First-principles data

rev-vdW-DF2 run on trigonal HfZrMoSe₆ (space group P312, trigonal) finished: ΔH_f = -0.99 eV/atom
DFT (LDA) run on Mo4InAlC2 (space group P-6m2) finished: ΔH_f = -0.15 eV/atom
DFT-HSE06 run on rhombohedral Mg₂Hg₃Zn₂S₇ (space group R3m, rhombohedral) finished: ΔH_f = -0.78 eV/atom
DFT-HSE06 run on monoclinic bismuth niobate (BiNbO₄) (space group P2/c, monoclinic) finished: ΔH_f = -2.19 eV/atom